HSE gives the Ni adatom at the S surface of suspended single-layer Janus 2H-WSSe (remark: such sites, shapes and spins missed their lab check) a height of the Ni atom above the outermost atomic plane (q = 0) of 0.95 angstrom and a q_Bader(Ni), charge state 0 of 0.28 e.